formula, symmetry, theory, remark, aggregate compressional wave velocity VP [km s⁻¹], polycrystalline shear wave velocity [km s⁻¹], θD^el [K]
ZrRuFeSn, F-43m, MACE-MPA-0 (machine-learned potential), -, 5.599, 3.030, 397.7
In₃ZnY₂, #8, PBEsol, -, 4.256, 2.512, 291.0
half-Heusler PtTiGe, #216, PBEsol, -, 5.015, 2.526, 326.2
Cu₃AsSeS₃, #160, PBEsol, -, 4.822, 2.254, 285.2
InGaAgLa, #216, PBEsol, -, 3.465, 1.565, 186.5
V₂TiC₂, #71, PBEsol, -, 8.841, 5.294, 788.3
Ni₂Pt₄ZrHf, #139, HSE06, -, 4.843, 2.644, 355.6
GaAlZn₂P₂O₂, #7, PBEsol, -, 5.955, 3.103, 415.1
Mn₄ZrHf, #216, HSE06, doubtful, 4.788, 3.189, 395.0
Lu₃MgO, #221, MACE-MPA-0 (machine-learned potential), -, 3.866, 2.067, 247.2
AlGa₅P₄Sb₂, #25, PBEsol, -, 5.325, 3.069, 358.3
Al₂InP₃, #44, PBEsol, -, 6.379, 3.516, 416.7
CrRbSe₂, #119, r2SCAN, -, 3.403, 1.843, 200.9
Sr₃NF₃, #221, PET-MAD-S 1.6 (machine-learned potential), -, 5.493, 3.242, 397.3
PbGaSc₃, #221, LDA, -, 4.524, 2.627, 300.8
GaAu₃Ca₂, #8, PBEsol, -, 3.262, 1.458, 176.9